Simulation summary

Crystal & Space group & Theory & Result \\
\hline
Ni7GeAs2 & I4/mmm & r²SCAN & V/N 12.3 Å³/atom \\
orthorhombic platinum germanide Pt$_3$Ge$_2$ & Pnma & r²SCAN & G 56 GPa; Young modulus 153 GPa \\